| Compound | Symmetry | System | Theory | Remark | Result |
|---|---|---|---|---|---|
| Ti₆Cr₂C₃N₅ | P1 | phosphorus substitutional on nitrogen (site 4 of 5), 1-in-10 replacement | HSE06 hybrid DFT | - | DOS within ~0.4 eV of EF 0.184 states/eV per atom; degree of spin polarisation around EF -31.27 %; net spin magnetic moment per cell 8.179 μB; maximum site-projected spin moment 2.382 μB |
| MnFe₅Ni₆ | P4/mmm | cobalt substitutional on nickel (site 1 of 3), dopant: Co, 16.7% | r²SCAN+rVV10 | - | DOS within ~0.4 eV of EF 0.670 states/eV per atom; degree of spin polarisation around EF -58.48 %; net spin magnetic moment per cell 24.18 μB; maximum site-projected spin moment 3.721 μB |
| HfMo3Se2Te6 | P3m1 | As substituting for Te (site 5 of 6), 1 in 24 | HSE12s | - | DOS within ~0.4 eV of EF 0.209 states/eV per atom |
| RhSn₂ | I4/mcm | nickel substitutional on tin, 1-in-16 replacement | r2SCAN meta-GGA | - | DOS within ~0.4 eV of EF 0.449 states/eV per atom |
| Ba₆Sn₃Al₂In | Cm | - | vdW-DF | - | DOS within ~0.4 eV of EF 0.536 states/eV per atom |
| TaW2Mo3 | P4/mmm | neutral W-on-Ta antisite, 24-atom cell | DFT (PBEsol) | - | DOS within ~0.4 eV of EF 0.505 states/eV per atom |
| Sr₃CaAg₄ | P4/mmm | cadmium substitutional on silver, 1-in-16 replacement | DFT (PBEsol) | - | DOS within ~0.4 eV of EF 0.694 states/eV per atom |
| Mg₅Al₉ | R3̄m | lead substitutional on aluminum (site 1 of 3), 1-in-36 replacement | r2SCAN meta-GGA | - | DOS within ~0.4 eV of EF 0.388 states/eV per atom |
| Zn2VFe3O8 | R-3m | F substituting for O (next to 3 Fe and 1 Zn), 1 in 16 | DFT (PBEsol) | doubtful | DOS within ~0.4 eV of EF 0.554 states/eV per atom; degree of spin polarisation around EF -45.88 %; net spin magnetic moment per cell 25.37 μB; maximum site-projected spin moment 3.605 μB |
| ScPtAg | P4/nmm | neutral scandium-on-silver antisite defect, 24-atom supercell | r²SCAN+SOC | - | DOS within ~0.4 eV of EF 0.530 states/eV per atom |
| Al | P31m | neutral lattice vacancy (site 3 of 4), 54-atom supercell | HSE06 hybrid DFT | - | DOS within ~0.4 eV of EF 0.398 states/eV per atom |
| Ti₂SiAs₃ | P4̄m2 | neutral arsenic vacancy (8-fold site), 48-atom supercell | optB86b-vdW | - | DOS within ~0.4 eV of EF 0.375 states/eV per atom |